| formula | symmetry | system | theory | result | measured |
|---|---|---|---|---|---|
| orthorhombic CoTeSe | No. 61 | - | r2SCAN meta-GGA | largest atomic moment 1.16 μB; magnetisation 0.20 T; size of the spin polarisation at Fermi level 100 %; lead of parallel spins over the best other order 23 meV per magnetic atom | - |
| rhombohedral Ca₃TeO₆ | No. 148 | - | HSE06 hybrid DFT | computed least direct gap 5.26 eV; computed band gap with spin-orbit coupling 4.96 eV | - |
| KSr4SiS4 | Pban | - | HSE06 hybrid DFT | computed least direct gap 1.70 eV; computed band gap with spin-orbit coupling 1.16 eV | - |
| monoclinic ordered NiGe₀.₇₅Si₀.₂₅ (103̄) surface | No. 11 | treated as non-magnetic | r2SCAN meta-GGA | work function 4.68 eV | - |
| monoclinic Ga₅GeBiAs₃ (311̄) surface | No. 8 | - | r2SCAN meta-GGA | surface energy 0.65 J/m² | - |
| monoclinic PbO₂ | No. 14 | - | r2SCAN meta-GGA | bulk modulus 125 GPa | PbO2 (rutile type, P42/mnm): bulk modulus = 175 GPa |
| Na2ZnGeTe4 | I-4 | (211) surface | r2SCAN meta-GGA | surface energy 0.28 J/m² | - |
| trigonal YTh₂CN₂ | No. 164 | - | r2SCAN meta-GGA | net moment 0.00 μB per atom | - |